Within DFT (r2SCAN), TiV2N3 in Immm, no. 71 is found to have a bulk modulus B0 of 270 GPa. Within DFT (r2SCAN), MnCo2CuAl4 in Cmmm, no. 65 is found to have a volumetric mass density of 5.83 g/cm³, an energy relative to competing phases of 37 meV atom⁻¹, an E_coh per atom of 4.25 eV per atom and a D(EF) of 0.37 per eV per atom. Cu3GaO3 in Amm2 (no spin) was studied in r2SCAN+U, where its formation energy equals -0.96 eV per atom. Within DFT (r2SCAN), Mn4Sn in I4/m is found to have a net magnetic moment μ of 0.00 μ_B/atom. Within r2SCAN+rVV10, PtIn2GeS5 in P21/m, no. 11 (nonmagnetic calculation) is found to have a formation energy of -0.63 eV per atom. CaTiNb2N5 in P21/m was studied in DFT (r2SCAN), where its atomic volume equals 12.6 Å^3/atom. Fe2Ru3Ga in P4/mmm, no. 123 was studied in DFT (r2SCAN), where its bulk modulus B0 equals 235 GPa. Within r2SCAN+rVV10, InAlSnO5 in Cc, no. 9 is found to have an atomic volume of 10.8 Å^3/atom. Within DFT (r2SCAN), LiScCr2Si2 in P4mm, no. 99 is found to have a net magnetic moment μ of 0.00 μ_B/atom. Within r2SCAN+rVV10, Te2S3 in P3221, no. 154 is found to have a volumetric mass density of 4.23 g/cm³, an energy relative to competing phases of 51 meV atom⁻¹ and an E_coh per atom of 2.80 eV per atom. Within r2SCAN with spin-orbit coupling, self-consistent, MnV5Te6 in P-31m, no. 162 is found to have a magnetic anisotropy energy density K calculated self-consistently with r²SCAN of -0.75 MJ/m³ and a MCA energy per magnetic atom calculated self-consistently with r²SCAN of -0.216 meV. Cs9(CN)2I7 in C2/m, no. 12 was studied in diffusion Monte Carlo on cohesion (with LDA's fixed nodes, against r2SCAN), where its diffusion Monte Carlo correction to the cohesive energy equals 0.17 eV per atom.